Computed values

| Compound | Space group | Case | Method | Result |
|---|---|---|---|---|
| silica | Ima2, No. 46 | -1% isotropic strain within the (001) plane | CHGNet 0.3.0 (machine-learned potential) | strain energy 1.048 meV per atom; mean in-plane normal stress in the tension-positive convention -0.922 GPa |
| TiSiC$_{2}$ | P3m1, No. 156 | +3.6% isotropic strain within the (0001) plane | GGA-PBE | strain energy 33.28 meV per atom; mean in-plane normal stress in the tension-positive convention 11.83 GPa |
| ordered Ge$_{0.25}$Si$_{0.75}$O$_{2}$ | C2, No. 5 | -1.2% isotropic strain within the (001) plane | HSE06@PBE | theoretical band gap 6.86 eV |
| Sn$_{5}$Ge$_{7}$ | C2, No. 5 | -1.5% isotropic strain within the (010) plane | MACE-MPA-0 (machine-learned potential) | cell volume per atom 25.4 Å³ per atom |
| ordered In$_{0.75}$Al$_{0.25}$P | R3m, No. 160 | - | GGA-PBE | formation energy -0.35 eV/atom |
| InGa$_{2}$AlO$_{6}$ | R3, No. 146 | -1% isotropic strain within the (0001) plane | GGA-PBE | cell volume per atom 10.3 Å³ per atom |
| Ta$_{2}$Zr$_{3}$CN$_{4}$ | Amm2, No. 38 | - | GGA-PBEsol | D(E) averaged from about 0.2 eV below to about 0.2 eV above E$_{F}$ 0.457 states/eV per atom |
| Sr$_{2}$Pt$_{5}$Mg$_{5}$ | Amm2, No. 38 | - | GGA-PBE | D(E) averaged from about 0.4 eV below to about 0.4 eV above E$_{F}$ 0.381 states/eV per atom |